Calculated properties

rhombohedral KNbO₃ (space group R3m) | DD-RSH-CAM | calculated smallest direct gap 6.031 eV
CaMg₂CdSe₄ (space group Fmmm) | MACE-MPA-0 (machine-learned potential) | bulk modulus 57 GPa